Calculated properties

compound  symmetry  system  method  remark  result
cubic Y2O3  Ia-3  Al on Y's site next to Zr on Y's site, charge +1, C1 symmetry, local vibrational mode: the 2nd highest of 2 found about its light atoms, mostly of atoms other than the defect's Al  r2SCAN  its lab check passed, but had no case like this; the structure may be metastable in r2SCAN  ν_harm 656 cm^-1; harmonic LVM frequency with one ¹⁶O located 1.82 Å from the defect Al replaced by ¹⁸O 639 cm^-1
α-Al2O3  R-3c, No. 167  complex of N incorporated on the O sublattice and C incorporated on the O sublattice (N_O–C_O), charge 0, C1 symmetry, local vibrational mode: the only one  r2SCAN  its lab check passed, but had no case like this  ν_harm 955 cm^-1; harmonic wavenumber ν̃ with the defect's carbon-12 atom replaced by carbon-13 933 cm^-1; harmonic vibrational frequency with the defect's ¹⁴N replaced by ¹⁵N 951 cm^-1
α-cristobalite SiO2(101) with a single-silanol density of 4.9 nm⁻²  -  band of the O-H stretch of hydrogen-bonded OH bonded to Si (one mode per cell) at the reacting site before the step Ga-O-H* + HfCl4 → Ga-O-HfCl3* + HCl (earlier: GaMe3 binds at O-H and loses Me as CH4, then H2O replaces the grafted group's Me with OH, releasing CH4 (twice)), slab model with a cell area of 1.6 nm²  r2SCAN+rVV10  such values missed their lab check in r2SCAN+rVV10  ν̃_harm 3551 cm^-1; harmonic frequency of the deuterated isotopologue (D replacing H) 2591 cm^-1
In1 P1  -  complex of a P antisite on the In site and C incorporated on the P sublattice (P_In–C_P), charge -1, C3v symmetry, local vibrational mode: the 5th highest of 6, in a phonon gap  r2SCAN  its lab check passed, but had no case like this  ν_harm 215 cm^-1; harmonic wavenumber ν̃ with the defect's carbon-12 atom replaced by carbon-13 214 cm^-1
Al1 N1  -  complex of Mg incorporated on the Al sublattice and B incorporated on the Al sublattice (Mg_Al–B_Al), charge 0, Cs symmetry, local vibrational mode: the 3rd highest of 3, mostly of atoms other than the defect's B, in a phonon gap  PBEsol at r2SCAN's lattice  its lab check passed, but had no case like this  ν_harm 596 cm^-1
NH2/H-terminated Si(100)-(2×1) (one of each per dimer, all NH2 on the same side of the dimer row)  -  band of the wag of NH2 bonded to Si (2 modes per cell) at the reacting site before the step N-H* + Hf(NEtMe)4 → N-Hf(NEtMe)3* + HNEtMe, slab model with a cell area of 1.2 nm²  r2SCAN+rVV10  -  intensity-weighted band center in the harmonic approximation 534 cm^-1; harmonic frequency of the deuterated isotopologue (D replacing H) 431 cm^-1
adsorbate-free Ru(0001)  -  loss peak (mostly the antisymmetric C-H stretch of CH3 bonded to Si) in the infrared difference spectrum (after less before, reacting groups only, field normal to the surface, 20 cm-1 line width) of the step SiMe3* → SiMe2* + Me* (earlier: SiMe3(NMe2) dissociates at its bond to NMe2), slab model with a cell area of 1.0 nm²  r2SCAN+rVV10  such values missed their lab check in r2SCAN+rVV10; the product may have lower forms  ν̃_harm 3078 cm^-1
O1 Zn1  -  complex of Na incorporated on the Zn sublattice and Ga incorporated on the Zn sublattice (Na_Zn–Ga_Zn), charge 0, C1 symmetry, local vibrational mode: the 3rd highest of 3 found about its light atoms, mostly of atoms other than the defect's Na  HSE06 at r2SCAN's lattice  its lab check passed, but had no case like this; the defect has a further local mode, which wasn't calculated; may lie within the host's longitudinal optical band  ν_harm 607 cm^-1